First-principles data

RPBE run on Si diffusion along the Σ5 (210)[001] symmetric tilt grain boundary in fcc Al (remark: the same calculation in r2SCAN missed its lab check) finished: Si–V pair migration energy along [001] (Al sites) = 0.45 eV, Si–V pair migration energy along [1-20] (Al sites) = 0.52 eV, diffusion barrier of the Si interstitial or interstitialcy along [001] = 0.46 eV, diffusion barrier of the Si interstitial or interstitialcy along [1-20] = 0.81 eV